1. Ca2GeSiN4 (I-4, tetragonal): HSE06 electronic permittivity 4.68, refractive index 2.16, birefringence 0.044, reflectance below the gap 0.135, electronic polarisability 13.2 Å³ per formula unit
2. PdRb2Se2 (Immm, orthorhombic), at T = 300 K: r²SCAN+rVV10 median speed (heat carriers along the best direction) 1.8 km/s, median lifetime (heat carriers along the best direction) 7.3 ps
3. NaCr3O8 (C2/m): r²SCAN+U vibrational free energy (50 K) 77 meV/atom, vibrational free energy (100 K) 75 meV/atom, vibrational free energy (200 K) 66 meV/atom, vibrational free energy (298 K) 50 meV/atom, vibrational free energy (600 K) -34 meV/atom, vibrational free energy (1000 K) -198 meV/atom
4. MgCo2S4 (magnesium cobalt sulfide) (Fd-3m, cubic): r2SCAN electronic permittivity 10.7, ionic permittivity 1.28, refractive index 3.27, birefringence 0.000, reflectance below the gap 0.283, electronic polarisability 21.2 Å³ per formula unit
5. Hf3GeN2 (P63/mmc, hexagonal): r2SCAN (remark: without LO-TO splitting) top optical phonon 529 cm⁻¹
6. BaVO6As (P21/c, monoclinic), at T = 600 K: r2SCAN cubic forces at classical thermal displacements percent of harmonic 22, four phonon percent of heat carrying phonons scattering 24, tunnelling percent of conductivity 46
7. Ge4Te3S (P2/c, monoclinic): r²SCAN and r²SCAN+rVV10 (remark: has imaginary modes) electronic permittivity 43.2, refractive index 6.57, birefringence 2.015, reflectance below the gap 0.542, electronic polarisability 45.8 Å³ per formula unit, highest polar longitudinal frequency 259 cm-1
8. Ba3GdInS6 (R-3c), at 600 K: r²SCAN+rVV10 frequency below which heat is carried in 100 nm grains (50%) 44 cm-1, frequency below which heat is carried in 100 nm grains (90%) 143 cm-1